First-principles data

| Formula | System | Method | Remark | Direct multiphonon electron capture cross-section at 300 K, charge state -1 [cm²] |
|---|---|---|---|---|
| 4H-carborundum | H_i-Sc_Si complex, at the k site of the Si sublattice, magnetization 1 μB (charge state -1) and 0 μB (charge state -2), metastable geometry in charge state -1 | DD-r²SCAN + one-dimensional multiphonon theory with HSE06 coupling | one charge is never the lowest (negative U); such values missed their lab check badly, and real capture can be far faster | 5.3e-21 |